First-principles data

## RbAuO (I4/mmm, #139)
optB88-vdW results
elastic constant C44: 10.22 GPa
Poisson's ratio (Voigt–Reuss–Hill average): 0.312
polycrystalline P-wave velocity: 2.906 km s⁻¹
transverse wave speed cT in a polycrystalline solid: 1.519 km s⁻¹
Debye temperature ΘD from the average sound velocity: 176.2 K

## hexagonal gadolinium indate, F atom occupying an O lattice site (FO) (site 4 of 4), 1/18 substitution
DFT (r2SCAN) results
substitutional energy: -0.26 eV

## KZrF5 (Immm, #71), (001) surface plane, 9.1 Å thick film
hybrid DFT (HSE06) results
ionisation energy: 11.06 eV

## MgSc6SnN8 (P-42m, #111), Nb atom occupying a Sn lattice site (NbSn), 1/4 substitution
PET-OMat-S (machine-learned potential) results
substitutional energy: -2.93 eV